First-principles data

Task: estimate the PBEsol result for Ta₂Zr₄CN₅ (space group P3m1, #156) (remark: doubtful: it includes the strain energy of another functional's geometry).
Answer: formation energy -1.41 eV/atom

Q: What does PBE give for HfZrGeO₆ (space group P3m1, #156)?
A: The formation energy is -2.58 eV/atom.